Calculated properties

5-layer stack of BN in Ab Bc Cb Bc Cb stacking, sites lettered from the bottom, anions in capitals; HSE06 on r²SCAN+rVV10 geometries (remark: not checked against measurements); valence band maximum relative to the vacuum above (at K): -6.510 eV; share of the valence band maximum on layer 1 from the bottom: 100 %; share of the valence band maximum on layer 2 from the bottom: 0.00 %; share of the valence band maximum on layer 3 from the bottom: 0.00 %; share of the valence band maximum on layer 4 from the bottom: 0.00 %; share of the valence band maximum on layer 5 from the bottom: 0.00 %
wurtzite-structure AlN with 50% of its cation sites occupied by In, stress-free, one quasi-random Al24In24N48 cell; LDA (remark: the same calculation in r2SCAN+rVV10 missed its lab check); electromechanical coupling kt²: 5.4 %
α-cristobalite SiO₂(101) slab with single (Q3) silanols at a coverage of 4.9 nm⁻², C atom (in C2H6GaO; bonded to 2 H, C and Ga) of the adsorbed product of the step O-GaEt2* + H2O → O-GaEt(OH)* + C2H6 (earlier: GaEt3 binds at O-H and loses Et as C2H6), coverage 0.61 per nm²; r²SCAN ΔSCF on r²SCAN+rVV10 geometries (remark: not checked against measurements; the product may have lower forms); core-level C 1s binding-energy shift (relative to C bonded to 2 H, C and Ga in gaseous GaEt3): 0.50 eV; initial-state part of the C 1s shift (relative to C bonded to 2 H, C and Ga in gaseous GaEt3): 0.99 eV; final-state (screening) part of the C 1s shift (relative to C bonded to 2 H, C and Ga in gaseous GaEt3): -0.49 eV
bilayer of H-WSTe (Te-W-S from the bottom) on WSe2 midway between AbA BaB and AbA CbC stacking, sites lettered from the bottom, anions in capitals, strained to a common lattice; HSE06-D3(BJ) on r²SCAN+rVV10 geometries (remark: not checked against measurements; sensitive to the layer spacing, which this method didn't relax); energy relative to AbA BaB stacking: 58.82 meV per unit cell
gas-phase dissociative ionization e⁻ + C2HF3 → CF2=CH + F⁺ + 2 e⁻, parent molecule: trifluoroethylene; ωB97M-V//ωB97X-D3(BJ); thermochemical threshold energy at 0 K: 22.61 eV
Mo(110) (clean surface), reaction Mo(CO)6 → Mo(CO)5* + CO* at a full inhibitor layer of methanesulfonic acid (bound by MeSO3H → CH3SO3* + ½ H2; 5.9 per nm²), less one molecule per cell,, 1.54 nm² cell; rev-vdW-DF2//r²SCAN+rVV10 (remark: not checked against measurements; the reference layer relaxed to a lower form); reaction energy (from the separated reactants to the adsorbed products): 0.33 eV
H2O2 adsorbed on 4H-SiC(0001), with one OH on each top Si atom, coverage 1.02 per nm², intact; HSE06-D3//r²SCAN+rVV10 (remark: not checked against measurements; an idealized termination); adsorption energy (negative if bound): -0.50 eV
Cl at the Σ9 (114)[1-10] symmetric tilt grain boundary in fcc Ir, substituting for Ir 0.2 Å from the boundary plane, one solute atom per 1.25 nm²; r2SCAN (remark: this method missed its lab check); segregation energy from a substitutional site in bulk Ir (negative if bound): -1.82 eV
a-In–Ga–Zn–O with cation ratio In:Ga:Zn = 4:2:3, O atom (bonded to 2 In and 1 Ga at 1.83 to 2.14 Å), defect-free, quenched sample 2; r2SCAN (remark: such values missed their lab check; a learned potential made the glass); quadrupole coupling C_Q of ¹⁷O: 6.28 MHz; field-gradient asymmetry η: 0.25
clean CoSi₂(111) terminated by a Si-Co-Si trilayer, reaction HfCl4 → HfCl3* + Cl*, 1.10 nm² cell; optB88-vdW//r²SCAN+rVV10 (remark: r2SCAN+rVV10 missed its lab check on barriers; a higher saddle may lie on the way; an unconfirmed saddle); activation barrier (from the adsorbed state): -0.06 eV; transition-state energy (relative to the separated reactants): -0.82 eV
amorphous InGaZnO₄ cooled from the melt at 270 K/ps, O atom (neighbours Ga at 1.83 Å (which has 4 O), In at 2.15 Å (4 O), In at 2.22 Å (6 O), In at 2.31 Å (5 O); 2.43 Å from the defect) at an O vacancy (charge +1; the missing O was bonded to 2 In, 1 Ga and 1 Zn; nearest metals In at 1.9 Å, Zn at 2.3 Å, In at 2.8 Å, Ga at 3.3 Å and Ga at 3.4 Å); HSE06 on r²SCAN geometries (remark: a learned potential made the glass; it may ionize in a larger cell; this form is never the stable one in HSE06); net s spin on the atom (in its PAW sphere): 0.011 electrons; net p spin on the atom (in its PAW sphere): 0.066 electrons
the gas-phase reaction MoOCl4 + Si(OSiH3)3 → MoOCl3 + SiCl(OSiH3)3, second reactant: a molecular model of an E′ centre, which is a threefold Si with an unpaired electron; surface modeled: silica; ωB97X-D3(BJ); Mo-Cl distance (reacting bond in the first reactant): 2.27 Å; Mo-Cl Mayer bond order (reacting bond in the first reactant): 1.09; Hirshfeld charge on the Mo in the first reactant: 0.82 e
dimerized Ge(100)-(2×1) slab with one Ge–OH and one Ge–H bond per dimer (all Ge–OH on the same side of the row), band of the antisymmetric deformation of CH3 bonded to N (mixed with the antisymmetric deformation of CH3 bonded to C; scissor of CH2 bonded to C and N; 6 modes per cell) at the reacting site after the step O-H* + Hf(NEtMe)4 → O-Hf(NEtMe)3* + HNEtMe, 1.3 nm² cell; rev-vdW-DF2 (remark: the product may have lower forms); harmonic wavenumber (intensity-weighted mean): 1436 cm-1
CaZn₅ (space group No. 191), (0001) top surface, current along [11-20], single crystal with fully diffuse surfaces; r²SCAN + a Boltzmann size-effect model (remark: not checked against measurements; its bulk resistivity comes from a calculation that missed its lab check); thin-film resistivity at 295 K (5 nm thick): 19.6 μΩ cm; thin-film resistivity at 295 K (10 nm thick): 17.1 μΩ cm; thin-film resistivity at 295 K (20 nm thick): 15.7 μΩ cm
C16 CuAl₂, Cr_Al center; PBEsol (remark: not checked against measurements); change in formation energy at a hydrostatic volume change of -1.5%: -35 meV; change in formation energy at a hydrostatic volume change of +1.5%: 33 meV; change in formation energy at -2% biaxial strain in the (001) plane: -15 meV; change in formation energy at +2% biaxial strain in the (001) plane: -32 meV; change in formation energy at -1% strain under uniaxial stress along [100]: -3 meV; change in formation energy at +1% strain under uniaxial stress along [100]: -4 meV
dissociation of adsorbed CNH into CN* and H* on Al-terminated Al₃Ti(110); rev-vdW-DF2; N-H distance in the transition state (breaking bond): 1.56 Å; magnitude of the transition state's imaginary frequency (rigid slab): 1131 cm-1; net Bader charge on the adsorbate in the transition state: -2.62 e; zero-point correction to the forward barrier: -0.19 eV
initially bare amorphous HfO₂ surface after substitution of 2 Br for each of 2.5 O atoms per nm², reaction O(surface) + 2 HBr(g) → 2 Br(surface) + H2O(g), 1.20 nm² cell; r²SCAN+rVV10 (remark: not checked against measurements; a rebuilt layer, which a real surface needn't reach; one patch of a glass that a learned potential made); mean reaction energy (from zero up to this coverage): -2.05 eV; mean reaction energy (from 0.8 per nm² up to this coverage): -1.62 eV
the reaction Sc(acac)2* + H* → Sc(acac)* + Hacac* on Sc/Si-terminated ScSi(010) (axes c < a < b), Hacac: acetylacetone (enol), acac: acetylacetonate; rev-vdW-DF2 (remark: this method missed its lab check; the program warned about an electronic state; the saddle is only one stage's, and another may be higher; DFT didn't follow the whole path); activation barrier from the separately adsorbed reactants: 3.12 eV
initially bare bixbyite Y2O3(111), after adsorbing 9.3 HF per nm², 1.94 nm² cell; r²SCAN+rVV10 (remark: a rebuilt layer, which a real surface needn't reach); number of broken back bonds in the cell: 13
gas-phase reaction Se(vinyl)2 → Se(vinyl) + vinyl; CCSD(T)//PBE0-D3(BJ) (remark: not checked against measurements); bond dissociation enthalpy at 298 K: 301.1 kJ/mol
gas-phase reaction CH3CHNCH3 → CH3CHN + CH3; CCSD(T)//PBE0-D3(BJ); reaction enthalpy at 298 K: 307.1 kJ/mol
Si₃₂P₄O₇₄ supercell representing PSG with Si/P = 8, reaction P-O + H2O → P-OH + H-O of one molecule with one P-O bond, at one 1.56 Å bond picked for a low transition state, with the attacked P bonded to 4 O, and the leaving O to 1 P and 1 Si at an angle of 153° to the bond; transition-state theory on r²SCAN+rVV10 (remark: not checked against measurements; the glass is a bond-switching model; other bonds change too; the highest of 2 saddles; the H passes by way of another atom; rough, as the saddle's unstable mode wasn't resolved; a higher saddle may lie on the way; no tunnelling or back reaction); log10 of the prefactor in s⁻¹ (including the zero-point term, 25 °C): 12.7; log10 of the rate constant in s⁻¹ (once the molecule is beside the bond, 400 °C): 2.0; log10 of the rate per bond in s⁻¹ (in equilibrium with the gas at 1 bar, 400 °C): -1.9; log10 of the prefactor in s⁻¹ (including the zero-point term, 400 °C): 12.2; log10 of the rate constant in s⁻¹ (once the molecule is beside the bond, 900 °C): 6.2; log10 of the rate per bond in s⁻¹ (in equilibrium with the gas at 1 bar, 900 °C): 0.9
gas-phase reaction MoO2Br2 + Si(CH3)(OSiH3)3 → MoO(OSi(OSiH3)3)(CH3)Br2, second reactant: a molecular model of a methyl; surface modeled: a low-k organosilicate; ωB97X-D3(BJ); Hirshfeld charge on the Mo in the product: 0.84 e; Hirshfeld charge on the Si at the reaction site in the product: 0.59 e
prereaction complex for the ligand exchange Ta(CH₃)₃Cl₂(g) + AlH₃(g) → TaH(CH₃)₂Cl₂(g) + AlH₂(CH₃)(g), singlet; ωB97X-D3(BJ); entropy at 298 K and 1 bar relative to the separated reactants: -158.0 J/(mol K); Ta-Al distance (additional bond between the two reactants): 3.11 Å; Ta-Al Mayer bond order (additional bond between the two reactants): 0.23; Cl-Al distance (additional bond between the two reactants): 2.23 Å; Cl-Al Mayer bond order (additional bond between the two reactants): 0.73; total Hirshfeld charge on the first reactant's atoms: 0.08 e